Simulation summary

When Bi substituting for Ca in K2NiF4-type Ca2SiO4 [I4/mmm] (1 in 18) is calculated with r2SCAN+D3(BJ), the net magnetic moment of the simulation cell (spin only) is 1 μ_B and the highest spin moment of any atom is 0.170 μ_B.
When oxygen-site sulfur (site 2 of 2) in trirutile Ta2VO6 (substituted fraction x = 1/24) is calculated with r2SCAN meta-GGA (remark: not the ground state), the net magnetic moment of the simulation cell (spin only) is 12 μ_B and the highest spin moment of any atom is 2.263 μ_B.
We ran r2SCAN+rVV10 on sulfur-site vanadium in sulfur trioxide (SO3) [P2_1/c] (substituted fraction x = 1/8) and found that its net magnetic moment of the simulation cell (spin only) is 1 μ_B and its highest spin moment of any atom is 0.703 μ_B.
When a neutral vacancy on the selenium sublattice (next to 3 Cr and 1 Zn) in Zn2Cr3GaSe8 [R-3m] (28-site supercell) is calculated with DFT (PBEsol) (remark: not the ground state; doubtful: the moment doesn't fit the electron count, so bands are partly filled on this k-mesh), the net magnetic moment of the simulation cell (spin only) is 18.67 μ_B and the highest spin moment of any atom is 3.055 μ_B.
When iridium-site ruthenium in Ca2IrNiO6 [C2/m] (substituted fraction x = 1/4) is calculated with r2SCAN+rVV10, the net magnetic moment of the simulation cell (spin only) is 17 μ_B and the highest spin moment of any atom is 1.723 μ_B.
We ran vdW-DF-C09 on bismuth-site tin in BiInMn2O6 [R3] (substituted fraction x = 1/4) and found that its net magnetic moment of the simulation cell (spin only) is 33 μ_B and its highest spin moment of any atom is 4.104 μ_B.
When Zn substituting for In in delafossite CuInO2 [R-3m] (1 in 7) is calculated with r2SCAN meta-GGA, the net magnetic moment of the simulation cell (spin only) is 1 μ_B and the highest spin moment of any atom is 0.138 μ_B.
We ran PBEsol+SOC on V substituting for Mo in NdTlMo2O8 [P4/nnc] (1 in 4) (remark: doubtful) and found that its net magnetic moment of the simulation cell (spin only) is 4.9 μ_B, its highest spin moment of any atom is 2.459 μ_B and its maximum absolute local orbital moment is 1.807 μ_B.
When lead-site antimony in MgRuPb2O6 [C2/m] (substituted fraction x = 1/6) is calculated with HSE06 hybrid DFT, the net magnetic moment of the simulation cell (spin only) is 7 μ_B and the highest spin moment of any atom is 1.605 μ_B.
When a neutral vacancy on the hydrogen sublattice in sodium hydride (NaH) [Fm-3m] (54-site supercell) is calculated with AM05, the net magnetic moment of the simulation cell (spin only) is 1 μ_B and the highest spin moment of any atom is 0.122 μ_B.
When magnesium-site tellurium in lithium niobate-type magnesium titanate (substituted fraction x = 1/8) is calculated with r2SCAN+rVV10, the net magnetic moment of the simulation cell (spin only) is 2 μ_B and the highest spin moment of any atom is 0.349 μ_B.
We ran DFT (PBEsol) on a neutral N vacancy (next to 1 B) in AlBN2 [P3m1] (36-atom cell) and found that its net magnetic moment of the simulation cell (spin only) is 0.999 μ_B and its highest spin moment of any atom is 0.241 μ_B.
When indium-site cadmium (6-fold site) in barium indate (Ba2In2O5) [Pmm2] (with 12.5% cadmium) is calculated with r2SCAN meta-GGA (remark: doubtful), the net magnetic moment of the simulation cell (spin only) is 0.111 μ_B and the highest spin moment of any atom is 0.017 μ_B.
We ran DFT (PBEsol) on a neutral vacancy on the aluminum sublattice (site 1 of 3) in ordered Ga0.625Al0.375P [Pm] (32-site supercell) (remark: doubtful) and found that its net magnetic moment of the simulation cell (spin only) is 0.459 μ_B and its highest spin moment of any atom is 0.146 μ_B.
When a neutral La vacancy in RbK2LaBr6 [R3] (40-atom cell) is calculated with PBEsol+SOC, the net magnetic moment of the simulation cell (spin only) is 2.953 μ_B, the highest spin moment of any atom is 0.350 μ_B and the maximum absolute local orbital moment is 0.013 μ_B.
We ran DFT (PBEsol) on a neutral vacancy on the mercury sublattice (site 1 of 2) in HgZn2Te3 [Cm] (36-site supercell) (remark: doubtful) and found that its net magnetic moment of the simulation cell (spin only) is 0.137 μ_B and its highest spin moment of any atom is 0.023 μ_B.
We ran r2SCAN+rVV10 on lithium-site manganese in tavorite-type LiNiSO4F (substituted fraction x = 1/4) (remark: doubtful: the moment doesn't fit the electron count, so bands are partly filled on this k-mesh) and found that its net magnetic moment of the simulation cell (spin only) is 5.032 μ_B and its highest spin moment of any atom is 4.298 μ_B.
We ran DFT-LDA on zirconium-site lithium in cubic barium zirconate [Pm-3m] (substituted fraction x = 1/8) (remark: doubtful: the moment doesn't fit the electron count, so bands are partly filled on this k-mesh) and found that its net magnetic moment of the simulation cell (spin only) is 2.589 μ_B and its highest spin moment of any atom is 0.279 μ_B.
When Ti substituting for La in LaVO4 [P21/c] (1 in 4) is calculated with PBEsol+SOC, the net magnetic moment of the simulation cell (spin only) is 0.990 μ_B, the highest spin moment of any atom is 0.396 μ_B and the maximum absolute local orbital moment is 0.013 μ_B.
When neutral copper on the selenium site (site 1 of 3) in Ba2ThCu2Se5 [C2/m] (30-site supercell) is calculated with r2SCAN+D3(BJ) (remark: doubtful), the net magnetic moment of the simulation cell (spin only) is 0.499 μ_B and the highest spin moment of any atom is 0.037 μ_B.
When fluorine-site oxygen in CsHgFCl2 [P2_1/m] (substituted fraction x = 1/6) is calculated with r2SCAN-L, the net magnetic moment of the simulation cell (spin only) is 1.001 μ_B and the highest spin moment of any atom is 0.720 μ_B.
When tin-site gold in 4H-tin disulfide (substituted fraction x = 1/18) is calculated with DFT (PBEsol) (remark: doubtful), the net magnetic moment of the simulation cell (spin only) is 0.000 μ_B and the highest spin moment of any atom is 0.000 μ_B.
When sulfur-site antimony (site 3 of 3) in wurtz-stannite Cu2HgSiS4 (substituted fraction x = 1/16) is calculated with r2SCAN meta-GGA, the net magnetic moment of the simulation cell (spin only) is 1 μ_B and the highest spin moment of any atom is 0.180 μ_B.
We ran MS0 on a neutral Cd vacancy in CsGdCdSe3 [Cmcm] (36-atom cell) and found that its net magnetic moment of the simulation cell (spin only) is 40 μ_B and its highest spin moment of any atom is 6.847 μ_B.
When a neutral H interstitial in CaFeO3 [Pnma] (40-atom cell) is calculated with r2SCAN meta-GGA, the net magnetic moment of the simulation cell (spin only) is 31.87 μ_B and the highest spin moment of any atom is 3.490 μ_B.
When Cs4Al4AsTe7 [P1] (far pair) is calculated with DFT (PBEsol), the net magnetic moment of the simulation cell (spin only) is 2 μ_B, the highest spin moment of any atom is 0.354 μ_B and the pair interaction energy E_int (negative values indicate attraction) is -0.013 eV.
We ran AM05 on zinc-site bismuth (6-fold site) in zinc orthotitanate (Zn2TiO4) [P4_322] (substituted fraction x = 1/8) (remark: doubtful) and found that its net magnetic moment of the simulation cell (spin only) is 0.000 μ_B and its highest spin moment of any atom is 0.000 μ_B.
We ran MGGAC on phosphorus-site germanium in RaCd2P2 [P-3m1] (substituted fraction x = 1/12) (remark: doubtful: the moment doesn't fit the electron count, so bands are partly filled on this k-mesh) and found that its net magnetic moment of the simulation cell (spin only) is 0.556 μ_B and its highest spin moment of any atom is 0.102 μ_B.
When aluminum-site mercury in calcium titanate-type magnesium aluminate (substituted fraction x = 1/12) is calculated with r2SCAN meta-GGA, the net magnetic moment of the simulation cell (spin only) is 1 μ_B and the highest spin moment of any atom is 0.240 μ_B.
When Na substituting for Zn in wurtzite ZnS [P63mc] (1 in 18) is calculated with r2SCAN meta-GGA (remark: doubtful), the net magnetic moment of the simulation cell (spin only) is 0.249 μ_B and the highest spin moment of any atom is 0.029 μ_B.
When copper-site palladium in SrCuTaS4 [P2_1/m] (substituted fraction x = 1/4) is calculated with r2SCAN+D3(BJ)-ATM (remark: doubtful: it relaxed to a cell whose proportions differ from the given one's by over 8%), the net magnetic moment of the simulation cell (spin only) is 1 μ_B and the highest spin moment of any atom is 0.485 μ_B.
When germanium-site iridium in zirconium germanate (ZrGeO4) [C2/c] (substituted fraction x = 1/4) is calculated with r2SCAN+rVV10, the net magnetic moment of the simulation cell (spin only) is 1 μ_B and the highest spin moment of any atom is 0.673 μ_B.